compound, symmetry, method, shear modulus (Hill average) [GPa], Young's modulus (Hill average) [GPa], elastic constant C11 [GPa], elastic constant C12 [GPa], elastic constant C13 [GPa], elastic constant C33 [GPa]
intermetallic CrIr3, P63/mmc, SevenNet-0 (machine-learned potential), 76.83, 212.6, 408.3, 254.0, 238.4, 457.6